DFT results

baddeleyite-type HfO₂, Mg_Hf–Nb_Hf pair, charge 0, spin 1/2, about C1 symmetry, nucleus: Hf with 7 O at 2.03 to 2.23 Å, 2.17 Å from the atom with the most spin by HSE (remark: this charge is never the stable one; the isotropic part lacks core polarization) → isotropic component of the ¹⁷⁷Hf hyperfine tensor -19.0 MHz, dipolar ¹⁷⁷Hf hyperfine coupling constant T (A∥ = a_iso + 2T) -0.84 MHz